{"compound": "MgZn2Ga2P4", "space_group": "R3m", "system": "no spin", "method": "r²SCAN+rVV10", "energy of formation [eV/atom]": -0.46}